We ran transition-state theory on r2SCAN+rVV10 on the reaction O-H* + MoCl5 → O-MoCl4* + HCl at a full inhibitor layer of bis(dimethylamino)dimethylsilane (bound by SiMe2(NMe2)2 + H* → SiC4H12N* + C2H7N; 1.4 per nm²), less one molecule per cell, on Cu native-oxide surrogate, Cu2O(100) with 5.6 bridging OH per square nanometer (10 Pa gas pressure, 1.43 nm² cell) (remark: not checked against measurements; with estimated vibrations) and found that its log10 of the net rate per site in s⁻¹, ignoring competing reactions (250 °C) is 4.1, its log10 of the net rate per site in s⁻¹, ignoring competing reactions (400 °C) is 4.1 and its log10 of the net rate per site in s⁻¹, ignoring competing reactions (550 °C) is 4.0. When an O atom (bonded to 3 Zn; to 4 Zn without the defect; 3.25 Å from the defect) at an O vacancy (charge 0; the missing O was bonded to 1 Ga and 2 Zn; nearest metals Ga at 1.5 Å, Zn at 1.7 Å, Zn at 1.7 Å, Zn at 3.4 Å and Zn at 3.4 Å) in amorphous multicomponent oxide with In, Ga and Zn cations in a mole ratio of 1:1:4 is calculated with LAK on r2SCAN geometries (remark: such values missed their lab check; a learned potential made the glass), the quadrupole coupling C_Q of ¹⁷O is 3.84 MHz. We ran r2SCAN+rVV10 on the (0001) surface of α-Al2O3 with 0.7 HCl per nm² adsorbed on the clean surface (A = 1.37 nm² per surface cell) (remark: from a provisional projection) and found that its mean ICOHP of the intact back bonds to Al before the modification (surface O bonded to 1 H of the added atoms) is -5.83 eV and its mean ICOHP of the intact back bonds to Al after the modification (surface O bonded to 1 H of the added atoms) is -4.03 eV. We ran rev-vdW-DF2 on CH3CCHN(CH3)CH3(ads) → CH3CCN(CH3)CH3(ads) + H(ads) on NiAl(110) with mixed Al/Ni termination and found that its C-H distance in the transition state (breaking bond) is 1.63 Å, its magnitude of the transition state's imaginary frequency (rigid slab) is 789 cm-1, its net Bader charge on the adsorbate in the transition state is -1.30 e and its zero-point correction to the forward barrier is -0.15 eV. When an N atom (in C2H7AlN; bonded to 2 H and Al; accepting 2 H bonds from N, donating an H bond to N) of the adsorbed product of the step N-AlEt2* + NH3 → N-AlEt(NH2)* + C2H6 (earlier: AlEt3 monomer binds at N-H and loses Et as C2H6) on AlN(10-10), with one NH2 on each top Al and one H on each top N (coverage 1.08 per nm²) is calculated with r2SCAN+rVV10 (remark: the product may have lower forms), the shortest bond length N-H is 1.01 Å, the longest bond length N-H is 1.02 Å, the bond length N-Al is 1.84 Å, the shortest hydrogen-bond length from H to its acceptor (accepted from N) is 2.10 Å, the hydrogen-bond length from H to its acceptor (donated to N) is 2.23 Å and the height above the adsorbate-free surface's top heavy atom is 0.9 Å. When a Ga atom (with a share of the trapped electrons; neighbours O at 1.84, 1.90 and 1.93 Å; nearest metal Zn at 2.34 Å; 1.7 Å from the defect) at an O vacancy (charge 0; the missing O was bonded to 2 Ga and 3 Zn; nearest metals Zn at 1.7 Å, Ga at 1.7 Å, Ga at 2.3 Å, Zn at 2.4 Å and Zn at 2.5 Å) in low-density amorphous structure of InGaZnO4 at 5.53 grams per cubic centimetre is calculated with LAK ΔSCF on r2SCAN geometries (remark: not checked against measurements; a learned potential made the glass), the core-level Ga 2p binding-energy shift (relative to its element's mean in the defect-free film) is -0.36 eV. We ran vdW-DF2 on CF adsorbed on TiN(111) with a full monolayer of NH at the next N lattice sites (intact molecule, surface coverage 1.08 nm^-2) (remark: not checked against measurements; an idealized termination; at best metastable, as a reacted form is lower in r2SCAN+rVV10; a bond of the surface opens) and found that its adsorption energy (negative if bound) is -2.41 eV. When the second intermediate in the aqueous cleavage of the Si-O bond of Si(OSiH3)2F-OSiH3 (a cluster model of SiO2) by F⁻ with NH4⁺ (3 further explicit waters, etchant at 1 mol/L, its parts already together, associative path; at this point: adduct) is calculated with ωB97M-V/SMD//B3LYP-D4, the Si-O Wiberg bond order (bond to the leaving group) is 0.56, the intrinsic atomic orbital charge on the central Si is 1.88 e and the intrinsic atomic orbital charge on the leaving O is -1.01 e. We ran r²SCAN on C on Si's site next to a vacancy of Si in α-quartz SiO2 (space group P3221) (charge -4, C1 symmetry, local vibrational mode: the highest of 2, mainly a stretch of O-C) (remark: its lab check passed, but had no case like this; the structure may be metastable in r2SCAN) and found that its isotope shift of the harmonic wavenumber (¹³C in place of ¹²C at the defect's C) is -44.7 cm-1 and its isotope shift of the harmonic wavenumber (¹⁸O in place of ¹⁶O at an O 1.20 Å from the defect's C) is -33.3 cm-1. We ran rev-vdW-DF2 on the reaction TaCp(CO)4(g) + 4 SiH2I2(g) → TaSi2(s) + 2 SiI4(g) + 5/2 C2H4(g) + 4 CO(g) + 3/2 H2(g) (remark: this method missed its lab check, putting depositions too far uphill) and found that its electronic reaction energy is 2.14 eV, its reaction free energy with each gas at 1 bar (200 °C) is -0.93 eV, its reaction free energy with each gas at 1 bar (300 °C) is -1.57 eV and its reaction free energy with each gas at 1 bar (400 °C) is -2.20 eV. When O_i near the a-HfO2/a-In3GaZn2O8 interface (5.8 Å into the amorphous In3GaZn2O8 from interface 2, bonded to 1 O at charge +2, bonded to 1 Ga + 2 In + 1 Zn at charge -2, Fermi level at the VBM of amorphous In3GaZn2O8, against O2 molecules) is calculated with r²SCAN (remark: one site in one model; includes a wider rearrangement of the stack; the defect moves or rebonds away from this site; not converged with the cell's size; not checked against measurements), the formation energy (charge +2) is 1.18 eV. When cyclo[CCCHCHCH]* ⟶ CCHCHCHC* on Al3Sc(111) with mixed Al/Sc termination is calculated with rev-vdW-DF2, the C-C distance in the transition state (breaking bond) is 2.28 Å, the magnitude of the transition state's imaginary frequency (rigid slab) is 328 cm-1, the net Bader charge on the adsorbate in the transition state is -2.69 e and the zero-point correction to the forward barrier is -0.09 eV. When InSe (monolayer, free-standing), defect: V_In is calculated with r2SCAN+rVV10 (remark: a lower state was found; such values missed their lab check), the transition level above valence band (+2/+1) is -0.70 eV, the transition level below conduction band (+2/+1) is 2.77 eV and the transition level relative to the vacuum level (+2/+1) is -6.97 eV. When the product complex of the gas-phase ligand exchange MoF6 + AlI3 → MoF5I + AlFI2 (singlet) is calculated with ωB97X-D3(BJ), the Al-F distance (bond that the reaction forms) is 1.77 Å and the Al-F Mayer bond order (bond that the reaction forms) is 0.66. When tetrakis(ethylmethylamido)hafnium adsorbed on a full inhibitor layer of (dimethylamino)trimethylsilane (bound by SiMe3(NMe2) → SiC5H14N* + ½ H2; 2.0 per nm²) on bare W(110) (1.48 nm² cell) is calculated with transition-state theory on optB88-vdW//r2SCAN+rVV10 (remark: not checked against measurements; its electronic state is in doubt; with estimated vibrations), the log10 of the rate constant of molecular desorption in s⁻¹ (150 °C) is 9.4, the log10 of the rate constant of molecular desorption in s⁻¹ (250 °C) is 11.5 and the log10 of the rate constant of molecular desorption in s⁻¹ (350 °C) is 12.9. We ran ωB97X-D3(BJ) on gaseous AlHEt (name: ethylhydridoaluminium) and found that its zero-point energy is 1.902 eV. When the reaction Ru(dmpd)2 → C14H21Ru* + H* (by C-H scission; Ru(dmpd)2 = bis(2,4-dimethylpentadienyl)ruthenium) at a full inhibitor layer of butanethiol (bound by BuSH → C4H9S* + ½ H2; 5.7 per nm²) on clean (0001) surface of ruthenium (10 Pa gas pressure, 1.57 nm² cell) is calculated with transition-state theory on optB88-vdW//r2SCAN+rVV10 (remark: not checked against measurements; a surface atom is drawn up, over an unknown barrier; from a constrained structure, not a true saddle; with estimated vibrations), the Arrhenius activation energy of the reaction from the adsorbed state (250 °C) is 5.81 eV, the log10 of the rate constant of the reaction from the adsorbed state in s⁻¹ (250 °C) is -43.6 and the log10 of the reaction probability per collision (250 °C) is -56.7. When the reaction [C4H10O3P]* + Mo(CO)6 → [C4H10O3P]Mo(CO)5* + CO at a full inhibitor layer of butylphosphonic acid (bound by BuPO3H2 → PC4H10O3* + ½ H2; 5.9 per nm²), less one molecule per cell, on clean (110) surface of molybdenum (10 Pa gas pressure, 1.54 nm² cell) is calculated with transition-state theory on r2SCAN+rVV10 (remark: not checked against measurements; from a constrained structure, not a true saddle; the reference layer relaxed to a lower form; with estimated vibrations), the Arrhenius activation energy of the reaction from the adsorbed state (250 °C) is 5.36 eV, the log10 of the prefactor of the reaction from the adsorbed state in s⁻¹ (250 °C) is 9.0, the log10 of the rate constant of the reaction from the adsorbed state in s⁻¹ (250 °C) is -42.7 and the log10 of the reaction probability per collision (250 °C) is -56.0. We ran PBE0-D3(BJ)//ωB97X-D3(BJ) on the gas-phase dissociative electron attachment e⁻ + In(CH2SiMe3)Cl2 → In(CH2SiMe3)Cl⁻ + Cl (remark: not checked against measurements) and found that its thermochemical threshold energy at 0 K is 1.68 eV. When the deprotonation of aqueous [In(NH3)3(H2O)3]³⁺ to give [In(NH3)3(OH)(H2O)2]²⁺ and H⁺ is calculated with ωB97M-V/SMD//B3LYP-D4 with 12 explicit outer waters plus a DLPNO-CCSD(T) correction found without them (remark: the same calculation in ωB97M-V/SMD missed its lab check; the method's mean absolute error on like measurements is 1.9 log units), the pKa at 25 °C is 3.2. We ran r2SCAN+rVV10//rev-vdW-DF2 on decomposition of surface-bound RuCl2(CO)2 to RuCl2(CO)* and CO* on Ru/Si-terminated CsCl-type RuSi (110) (remark: the same calculation in rev-vdW-DF2 missed its lab check; further bonds break past the saddle) and found that its activation barrier from the adsorbed reactant is 0.79 eV. We ran optB88-vdW//rev-vdW-DF2 on ZrBr4 adsorbed on Si-terminated ZrSi2(021) (axes c < a < b) (remark: the same calculation in rev-vdW-DF2 missed its lab check) and found that its adsorption energy (negative if bound) is -1.71 eV and its formation energy (against Zr(s), HBr(g) and H2(g)) is -7.54 eV. When wurtzite GaN with Sb on 16.7% of the cation sites (stress-free, one quasi-random Ga40Sb8N48 cell) is calculated with HSE (remark: this method missed its lab check), the theoretical band gap (counting any defect levels) is 0.8 eV. We ran GGA-PBEsol on the band of the rock of CH3 bonded to N (the 3rd highest in wavenumber of 4 such; one mode per cell) at the reacting site after the step N-H* + SiMe3(NMe2) → N-SiMe2(NMe2)* + CH4 on β-phase Si3N4 (0001) surface with areal densities of 6.0 NH2/nm² and 6.0 NH/nm² (A_cell = 1.5 nm²) (remark: not checked against measurements; the product may have lower forms; rough, from few k-points) and found that its infrared intensity (per cell, summed over both in-plane directions) is 0.2 km/mol. When an isolated slab with 5 metal-atom layers built from bulk P42/nmc ZrO2 in the (101) orientation (clean slab, indexed to a 3.6 × 3.6 × 5.2 Å bulk cell) is calculated with r2SCAN+rVV10 (remark: this method missed its lab check), the change from the bulk in the spacing between cation layers 1 and 2 (counted from the surface, mean of both faces) is -1.8 % and the change from the bulk in the spacing between cation layers 2 and 3 (counted from the surface, mean of both faces) is -0.3 %. We ran scalar-relativistic Hartree-Fock on a two-atom system of uncharged N and Br in free space (spin treatment: unrestricted, state: lowest found) (remark: unlike r2SCAN's) and found that its net number of unpaired spins (0.2 Å apart) is 2, its net number of unpaired spins (0.25 Å apart) is 2, its net number of unpaired spins (0.3 Å apart) is 4, its net number of unpaired spins (0.35 Å apart) is 4 and its net number of unpaired spins (0.5 Å apart) is 2. We ran HSE06-D3(BJ)//r2SCAN+rVV10 with a CCSD(T) cluster correction on the reaction SiH3CH3(g) → SiH2CH3* + H* (dissociative adsorption; SiH2CH3 goes to the Ge atom and H to the Si atom) at two bonded surface atoms (bare Si and bare Ge) on otherwise H-passivated Si(110) surface (lateral cell area of 1.25 nm²) (remark: r2SCAN+rVV10 missed its lab check on barriers) and found that its activation barrier (from the adsorbed state) is 0.60 eV, its transition-state energy (relative to the separated reactants) is 0.09 eV, its reverse barrier is 2.28 eV and its overall barrier (largest rise from any state to a later one) is 0.60 eV. We ran ωB97X-D3(BJ) on the transition-state structure for vapor-phase formation of Mo(OSiH2OSiH2OH)Cl4 and HCl from MoCl5 and HOSiH2OSiH2OH (doublet path; path: proton relay through the neighboring OH; second reactant: a molecular model of a pair of neighbouring silanols; surface modeled: silica) and found that its Mo-O distance (forming bond) is 1.94 Å, its Mo-O Mayer bond order (forming bond) is 0.70, its H-Cl distance (forming bond) is 1.87 Å, its H-Cl Mayer bond order (forming bond) is 0.27, its H-O distance (forming bond) is 1.02 Å and its H-O Mayer bond order (forming bond) is 0.82. We ran RPBE//r2SCAN+rVV10 on the reaction Hf* + 4 F* + HNMe2(g) → Hf vacancy + HfF3(NMe2)(g) + HF(g) at a top Hf atom (originally bonded to already come out onto the surface, 6.3 Å from its site, and has 6 F) on fluorinated monoclinic HfO2(-111), with 18.3 F per nm² (in a rebuilt form of the surface, 1.31 nm² cell) (remark: r2SCAN+rVV10 missed its lab check on which materials etch; the surface has many rebuilt forms, and lower ones may exist; the surface is metastable, as it has a lower form) and found that its overall reaction energy per atom removed is 2.21 eV. We ran LAK on r2SCAN geometries on a Ga atom (bonded to 5 O; 3.57 Å from the defect) at interstitial H (charge -1; as H on metal; nearest metals Ga at 1.5 Å, Ga at 2.3 Å, Ga at 3.0 Å, Ga at 3.4 Å and Ga at 3.5 Å) in amorphous Ga2O3 (remark: such values missed their lab check; a learned potential made the glass; usually not the lowest form at this charge; includes a lasting rearrangement of the glass) and found that its quadrupole coupling C_Q of ⁷¹Ga is -11.1 MHz. We ran rev-vdW-DF2 on IrH(PF3)(ads) → Ir(PF3)(ads) + H(ads) on IrAl(110) with mixed Al/Ir termination (remark: this method missed its lab check) and found that its activation barrier from the adsorbed reactant is 0.42 eV. When the 11 non-hydroxyl O atoms (those within 4 Å of the defect) at interstitial H (charge -1; as a hydroxyl; nearest metals Zn at 2.4 Å, In at 2.7 Å, In at 2.8 Å, Ga at 2.9 Å and In at 3.1 Å) in amorphous multicomponent oxide with In, Ga and Zn cations in a mole ratio of 2:2:1 is calculated with r²SCAN (remark: not checked against measurements; a learned potential made the glass; metals trap two of the electrons, and in HSE06 such forms are almost never as stable as charge +1; without the cell's charged background, about 0.2 eV higher per unit of positive charge), the mean initial-state O 1s binding-energy shift (relative to the same atoms without the defect) is -0.07 eV.